Computed values

## bixbyite In2O3 in Ia-3, Mo on In's site next to interstitial F, charge 0, spin 1, on the In site with 6 O at a mean 2.19 Å, about C1 symmetry, nucleus: In with 6 O at 2.17 to 2.22 Å, 3.39 Å from the atom with the most spin
DD-PBE0 on HSE06 geometries results
remark: the isotropic part lacks core polarization
Fermi contact hyperfine parameter a of ¹¹⁵In: 109 MHz
¹¹⁵In anisotropic HF coupling A_aniso (A∥ = A_iso + 2A_aniso): 1.55 MHz